crystal & space group & system & theory & density of electronic states g(E) within roughly 0.2 eV on either side of the Fermi level [states/eV per atom] \\
\hline
CaAuIn$_{2}$ & Cmcm & (001) facet, 11.3 Å film & HISS+SOC & 0.499 \\